Computed values

We ran r2SCAN+rVV10 on MgBe4Se5 in I-4 (temperature: 300) and found that its lattice thermal conductivity κL in the c direction at room temperature from the phonon BTE with the r2SCAN functional is 28.10 W/m-K.
We ran r2SCAN+rVV10 on rhombohedral As1 Bi4 Mg5 Se15 Y15 in R-3m, #166 and found that its volume is 25 Å^3/atom.